Q: What does DFT (PBE) give for TiBi2PbO6 (space group R32) (at 6 GPa)?
A: The hole mass (harmonic mean over directions) is 0.659 m_e.

Q: What does DFT (PBE) give for NaAsSeTe (space group P3m1)?
A: The calculated band gap is 0.60 eV.

Task: estimate the DFT (PBEsol) result for AlIn5N6 (space group P31m).
Answer: volume 14.5 Å³ per atom

Task: estimate the RPBE result for a sheet of GaS (gallium(II) sulfide) (+0.5% uniaxial strain in its plane, at right angles to a shortest lattice vector).
Answer: electron affinity 3.71 eV

Q: What does DFT (PBE) give for CuAl (space group R-3m)?
A: The density of states within about 0.2 eV of the Fermi level is 0.333 states/eV per atom.

Task: estimate the DFT (PBEsol) result for MnHfSr2O6 (space group P4/mmm) (-1.2% biaxial strain in the (001) plane) (remark: not the ground state; doubtful).
Answer: density of states within about 0.2 eV of the Fermi level 0.121 states/eV per atom and spin polarisation near the Fermi level 89.24 %

Task: estimate the r2SCAN meta-GGA result for Co2Hf (space group Fd-3m) (at 3 GPa).
Answer: lowest optical phonon at the zone centre (negative if imaginary) 120.0 cm⁻¹

Q: What does DFT (PBEsol) give for ordered CdS0.75Te0.25 (space group Cm)?
A: The energy of formation is -0.54 eV per atom.

Task: estimate the GW (G0W0 from PBEsol) result for antifluorite K2Se (space group Fm-3m).
Answer: calculated smallest direct gap 3.679 eV

Q: What does GLLB-SC give for SnPbO3 (space group Amm2) (-2.4% biaxial strain in the (001) plane)?
A: The mean electron mass is 0.34 electron masses.

Task: estimate the PBE+D3 result for ordered Sn0.1Ge0.9 (space group Imm2) (at 4 GPa).
Answer: volume 23.5 Å³ per atom

Task: estimate the DFT-LDA result for Sn2GeSeTe2 (space group P3m1) (+1% biaxial strain in the (0001) plane, other dimensions held) (remark: doubtful: the gap is so narrow that the bands may be inverted).
Answer: mean electron mass 0.13 electron masses